Compound	Symmetry	Case	Theory	Remark	A_iso(⁷⁷Se) [MHz]	Uniaxial hyperfine parameter (A∥ − A_iso)/2 of selenium-77 [MHz]
zincblende indium phosphide	-	Se_P–V_P complex, charge +1, spin 1/2, about C1 symmetry, nucleus: Se with 4 In at 2.67 to 3.10 Å, part of the defect, 6.17 Å from the atom with the most spin	HSE06 hybrid DFT	this charge is never the stable one; the isotropic part lacks core polarization; in a test radical the isotropic part was over 25% off the all-electron value	141	4.74
diamond cubic Si	Fd-3m	Se on Si's site next to interstitial Ni, charge +1, spin 1/2, about Cs symmetry, nucleus: Se with 1 Ni at 2.43 Å and 4 Si at 2.46 to 2.68 Å, part of the defect, 2.49 Å from the atom with the most spin	HSE06 hybrid DFT	probably depends on the cell's size; the isotropic part lacks core polarization; in a test radical the isotropic part was over 25% off the all-electron value	1860	-6.71